DFT results

We ran r2SCAN+U on pyrochlore erbium dititanate and found that its shear modulus is 115 GPa and its Young's modulus is 291 GPa.
When tetragonal MgAgKTe2 in I-4m2, #119 is calculated with r2SCAN+rVV10, the shear modulus is 9 GPa and the Young's modulus is 25 GPa.
When cubic NbGaBa2O6 in Fm-3m, #225 is calculated with r2SCAN meta-GGA, the shear modulus is 92 GPa and the Young's modulus is 234 GPa.
We ran r2SCAN+rVV10 on monoclinic Bi2CrO12Se2 in C2/c, #15 and found that its shear modulus is 14 GPa and its Young's modulus is 34 GPa.
We ran r2SCAN meta-GGA on orthorhombic TaSc4N5 in Immm, #71 and found that its shear modulus is 184 GPa and its Young's modulus is 440 GPa.
We ran r2SCAN meta-GGA on orthorhombic MoTaS4 in Pbcm, #57 and found that its shear modulus is 26 GPa and its Young's modulus is 65 GPa.
When Na2Se2O5 in P21/m is calculated with r2SCAN meta-GGA, the shear modulus is 12 GPa and the Young's modulus is 31 GPa.
We ran r2SCAN+U+rVV10 on trigonal NiPb2F6 in P-3, #147 and found that its shear modulus is 32 GPa and its Young's modulus is 84 GPa.
We ran r2SCAN meta-GGA on tetragonal Mn5KGe3 in I4/mmm, #139 and found that its shear modulus is 21 GPa and its Young's modulus is 53 GPa.
When orthorhombic WHf3C4 in Cmmm, #65 is calculated with r2SCAN meta-GGA, the shear modulus is 212 GPa and the Young's modulus is 507 GPa.
When orthorhombic Ti3B4 in Immm, #71 is calculated with r2SCAN meta-GGA, the shear modulus is 226 GPa and the Young's modulus is 513 GPa.
We ran r2SCAN meta-GGA on cubic Pb4ZnAu3Y4 in P-43m, #215 and found that its shear modulus is 33 GPa and its Young's modulus is 86 GPa.